{"compound": "SrFe2Cl8", "space_group": "C2/c", "method": "r2SCAN+U+rVV10", "calculated min. direct gap [eV]": 2.71}
{"compound": "Cs2MgPu2Se6", "space_group": "C2/m", "method": "DFT-HSE06", "calculated min. direct gap [eV]": 1.33}
{"compound": "KLi2NbSe4", "space_group": "I-42m", "method": "DFT-HSE06", "calculated min. direct gap [eV]": 2.34, "calculated electronic band gap E_g with SOC included [eV]": 2.29}
{"compound": "MnCmO3", "space_group": "Pnma", "method": "DFT-HSE06", "calculated min. direct gap [eV]": 1.74, "calculated electronic band gap E_g with SOC included [eV]": 1.74}
{"compound": "HgCd3Te4", "space_group": "I-42m", "method": "GW (G0W0 from r2SCAN)", "calculated min. direct gap [eV]": 1.27, "QP renormalization factor Z_VBM": 0.76, "quasiparticle weight at the conduction band minimum": 0.78, "calculated electronic band gap E_g with SOC included [eV]": 1.02, "calculated lowest direct energy gap with spin–orbit effects [eV]": 1.02, "experiment": "Cd0.75Hg0.25Te (alloy, F-43m): optical gap = 1.03 eV (film, electrodeposited, annealed at 300 C, optical absorption)"}
{"compound": "Cs2CrCl4", "space_group": "Cmce", "method": "r2SCAN+U+rVV10", "calculated min. direct gap [eV]": 1.59}
{"compound": "La2UO6", "space_group": "Immm", "method": "DFT-HSE06", "calculated min. direct gap [eV]": 3.35, "calculated electronic band gap E_g with SOC included [eV]": 3.09, "calculated lowest direct energy gap with spin–orbit effects [eV]": 3.17}
{"compound": "KPO3", "space_group": "Pnma", "method": "DFT-HSE06", "calculated min. direct gap [eV]": 6.80, "calculated electronic band gap E_g with SOC included [eV]": 6.80}
{"compound": "Eu6PoO12", "space_group": "R-3", "method": "DFT-HSE06", "calculated min. direct gap [eV]": 2.25}
{"compound": "Mg2Sn2As3P", "space_group": "C2", "method": "GW (G0W0 from r2SCAN)", "calculated min. direct gap [eV]": 1.67, "QP renormalization factor Z_VBM": 0.76, "quasiparticle weight at the conduction band minimum": 0.78, "calculated electronic band gap E_g with SOC included [eV]": 1.62, "calculated lowest direct energy gap with spin–orbit effects [eV]": 1.62}
{"compound": "C21H14N2O3", "space_group": "P21", "method": "DFT-HSE06", "calculated min. direct gap [eV]": 3.69, "calculated electronic band gap E_g with SOC included [eV]": 3.63}
{"compound": "BaAgZrF7", "space_group": "Pnma", "method": "DFT-HSE06", "calculated min. direct gap [eV]": 5.60, "calculated electronic band gap E_g with SOC included [eV]": 5.47, "calculated lowest direct energy gap with spin–orbit effects [eV]": 5.47}
{"compound": "BaCu2F6", "space_group": "C2/m", "method": "r2SCAN+U", "calculated min. direct gap [eV]": 3.02}
{"compound": "ZrTeO5", "space_group": "C2/c", "method": "DFT-HSE06", "calculated min. direct gap [eV]": 4.12, "calculated electronic band gap E_g with SOC included [eV]": 3.68, "calculated lowest direct energy gap with spin–orbit effects [eV]": 4.13}
{"compound": "K6Na3GaSb4", "space_group": "P63/mmc", "method": "r2SCAN+rVV10", "calculated min. direct gap [eV]": 1.17, "calculated electronic band gap E_g with SOC included [eV]": 1.05}
{"compound": "TlZr2TaO8", "space_group": "Cmmm", "method": "DFT-HSE06", "calculated min. direct gap [eV]": 3.23, "calculated electronic band gap E_g with SOC included [eV]": 3.25, "calculated lowest direct energy gap with spin–orbit effects [eV]": 3.25}
{"compound": "V3AsTe3", "space_group": "P63/m", "method": "DFT-HSE06", "calculated min. direct gap [eV]": 0.27}
{"compound": "Cs2ZnVS4", "space_group": "Fddd", "method": "DFT-HSE06", "calculated min. direct gap [eV]": 2.20}
{"compound": "C16H11F3O", "space_group": "P-1", "method": "DFT-HSE06", "calculated min. direct gap [eV]": 3.35, "calculated electronic band gap E_g with SOC included [eV]": 3.35}
{"compound": "KTl2NpF8", "space_group": "I-4m2", "method": "DFT-HSE06", "calculated min. direct gap [eV]": 2.05}
{"compound": "SrIrSbO6", "space_group": "P-31c", "method": "DFT-HSE06", "calculated min. direct gap [eV]": 1.52}
{"compound": "CsRb2HgF6", "space_group": "P21/c", "method": "DFT-r2SCAN", "calculated min. direct gap [eV]": 0.41, "calculated electronic band gap E_g with SOC included [eV]": 0.44}
{"compound": "RbLiNpCl5", "space_group": "C2/c", "method": "DFT-HSE06", "calculated min. direct gap [eV]": 3.86}
{"compound": "K2BiNpS4", "space_group": "P2/m", "method": "DFT-HSE06", "calculated min. direct gap [eV]": 1.77}
{"compound": "Ag2CdZn3Ga2S8", "space_group": "P1", "method": "GW (G0W0 from r2SCAN)", "calculated min. direct gap [eV]": 2.88, "QP renormalization factor Z_VBM": 0.77, "quasiparticle weight at the conduction band minimum": 0.81, "calculated electronic band gap E_g with SOC included [eV]": 2.87, "calculated lowest direct energy gap with spin–orbit effects [eV]": 2.87}
{"compound": "C10H10Cl6N2Os", "space_group": "Ibam", "method": "r2SCAN+rVV10", "calculated min. direct gap [eV]": 0.59, "calculated electronic band gap E_g with SOC included [eV]": 0.57}
{"compound": "C6H18Cl4P2Si", "space_group": "P21/c", "method": "DFT-HSE06", "calculated min. direct gap [eV]": 5.55, "calculated electronic band gap E_g with SOC included [eV]": 5.54}
{"compound": "Al2AmTe4", "space_group": "P4/nbm", "method": "DFT-HSE06", "calculated min. direct gap [eV]": 1.32}
{"compound": "NaPmS2", "space_group": "R-3m", "method": "DFT-r2SCAN", "remark": "4f levels left out", "calculated min. direct gap [eV]": 3.19}
{"compound": "CsRbPuBr6", "space_group": "P-31c", "method": "DFT-HSE06", "calculated min. direct gap [eV]": 2.20}
{"compound": "MgB4", "space_group": "Pnma", "method": "GW (G0W0 from r2SCAN)", "calculated min. direct gap [eV]": 1.21, "QP renormalization factor Z_VBM": 0.79, "quasiparticle weight at the conduction band minimum": 0.79}
{"compound": "C8H6Cl2Cu2N4", "space_group": "P21/c", "method": "DFT-HSE06", "calculated min. direct gap [eV]": 1.78, "calculated electronic band gap E_g with SOC included [eV]": 1.68}